Simulation summary

1. PtSi thermal ALD (Pt(acac)2 → SiH₃CH₃) on PtSi(011) (Si-terminated, b < a < c), doses: 10 Pa for 2 s then 100 Pa for 10 s, with 5 s purges, acac: acetylacetonate: a mean-field microkinetic model on rev-vdW-DF2 (worse than guessing on published processes) (remark: this model missed its lab check; the model has no sink for the precursor's carbon, so any that stays limits growth; saturation is unsure, as dense layers rebuild the surface; no growth of PtSi, with solid C favoured; that may be false, as this functional puts deposition too far uphill) net growth per cycle (GPC) of Pt at 200 °C 0.00 atoms/nm², net growth per cycle (GPC) of Si at 200 °C 0.00 atoms/nm²